## La2CuO4 (Cmce), Al substituting for Cu, 1 in 4
r²SCAN results
substitution energy: -5.30 eV

## SrNbIr (P4/nmm), W substituting for Nb, 1 in 8
vdW-DF-cx results
remark: doubtful: it includes the strain energy of another functional's geometry
substitution energy: 0.84 eV

## fergusonite lutetium tantalate (C2/c, no. 15), point defect Re_Lu, 1 out of 4
optB86b-vdW results
remark: doubtful: it includes the strain energy of another functional's geometry
substitution energy: 9.94 eV

## CaO (quicklime), point defect In_Ca, 1 out of 27
GGA-PBEsol results
substitution energy: 4.66 eV

## Ag₄LaCa₂Ba (R3̄m, no. 166), point defect Sr_Ba, 1 out of 4
SOGGA results
remark: doubtful: it includes the strain energy of another functional's geometry
substitution energy: -0.14 eV

## InSb₂Se₃ (P3̄m1, no. 164), point defect As_Sb (3-fold site), 1 out of 12
rVV10 results
substitution energy: -0.07 eV

## TaLaSr₂O₆ (P2₁/c, no. 14), point defect Ca_La, 1 out of 4
HSE results
remark: doubtful: it includes the strain energy of another functional's geometry
substitution energy: 3.91 eV

## Al5BN3As3 (P3m1), Te substituting for As (site 3 of 3), 1 in 12
mBEEF results
remark: doubtful: it includes the strain energy of another functional's geometry
substitution energy: 1.58 eV